Calculated properties

At the r2SCAN-D4//ωB97X-D3(BJ) level, the product complex of the gas-phase ligand exchange Ni(tmeda)Cl2 + Al(C2H5)3 → Ni(tmeda)(C2H5)Cl + Al(C2H5)2Cl (triplet; tmeda: tetramethylethylenediamine) (remark: not checked against measurements) shows a ΔH_298 with respect to the isolated reactants of -117.8 kJ/mol.